Computed values

Calculations on monoclinic C16H12N2S2 (P2_1/m) with r²SCAN+rVV10 yield a distance between the nearest carbon and hydrogen atoms of 1.08 Å, a first-neighbor distance r(N–N) of 1.33 Å, a distance between the nearest carbon and nitrogen atoms of 1.34 Å, a first-neighbor distance r(C–C) of 1.38 Å and a distance between the nearest carbon and sulfur atoms of 1.75 Å.
With r²SCAN+rVV10, we obtain for rhombohedral Rb4LaCe3Te8 (R-3m) a distance between the nearest cerium and tellurium atoms of 3.22 Å, a distance between the nearest lanthanum and tellurium atoms of 3.24 Å and a distance between the nearest rubidium and tellurium atoms of 3.64 Å.
Calculations on monoclinic Cs2K3PuO6 (C2/m) with r²SCAN yield a distance between the nearest plutonium and oxygen atoms of 2.01 Å, a distance between the nearest potassium and oxygen atoms of 2.63 Å and a distance between the nearest cesium and oxygen atoms of 2.97 Å.
Calculations on monoclinic FePd3As2 (C2/m) with r²SCAN yield a distance between the nearest iron and arsenic atoms of 2.36 Å and a distance between the nearest palladium and arsenic atoms of 2.44 Å.